Formula & System & Theory & Remark & Calculated band center of the minority-spin Si p states within the gap relative to E$_{VBM}$ [eV] & Calculated E − E$_{V}$ at the bottom of the minority-spin Si p gap level [eV] & Calculated upper edge of the minority-spin silicon p level in the band gap above the valence-band maximum [eV] & Occupancy of the minority-spin in-gap Si p level [%] & Share on Si of the minority-spin Si p level in the gap [%] \\
\hline
cubic BN (F-43m) containing 5.3×10²¹ cm⁻³ substitutional Si on N sites (6.25% site fraction) & neutral dopants in a periodic supercell, lattice constants fixed at the undoped r2SCAN values, -43m site symmetry, without SOC & LAK on r²SCAN geometries & not checked against measurements; another form is close in energy, and other methods may prefer it; its carriers are neither clearly free nor bound; the valence band edge is ill-defined & 1.69 & 1.38 & 2.22 & 81 & 28 \\